First-principles data

SrNiF6 [R-3], on the lattice of CaNiF6 by r2SCAN (remark: without LO-TO splitting) => highest Γ-point phonon frequency 668 1/cm
NbCo2B4 [Immm] by PBEsol => enthalpy of formation -0.60 eV per atom
palladium indium oxide (PdInO2) [#194] by SevenNet-l3i5 (machine-learned potential) => cell volume per atom 14.7 Å³/atom
WReSe3Te [P3m1] by LDA => near-Fermi-level density of states (DOS, window half-width ≈ 0.4 eV) 0.487 states/eV per atom, maximum spin magnetic moment on a single atom 0.008 μB
Sn3STe2 [#8] by PET-OMat-S (machine-learned potential) => minimum optical phonon frequency ω_min at the Γ point (imaginary modes negative) 43.89 1/cm
Ba3SrCl8 [Pm-3m] by PET-MAD-S 1.6 (machine-learned potential) => G_Hill 13.09 GPa, VRH-averaged elastic modulus E 34.75 GPa, highest Gamma-point phonon wavenumber of the calculated cell 198.3 1/cm, ΔE_mix vs. Fm-3m SrCl2 and Fm-3m BaCl2 4.342 meV per atom, ν_VRH 0.327, longitudinal sound velocity vl (polycrystalline) 3.867 km s⁻¹
Zr2NbC [P-6m2] by SevenNet-0 (machine-learned potential) => stiffness matrix element C44 19.57 GPa, ν_VRH 0.370, longitudinal sound velocity vl (polycrystalline) 4.955 km s⁻¹, transverse wave speed cT in a polycrystalline solid 2.247 km s⁻¹, Debye temperature from elastic constants 289.5 K
VNO2F6 [#65] by r2SCAN+D3(BJ) => length of lattice vector a 6.699 angstrom, lattice parameter c 5.406 angstrom, D_calc 2.850 g cm⁻³, nearest-neighbor distance averaged over all atoms 1.580 angstrom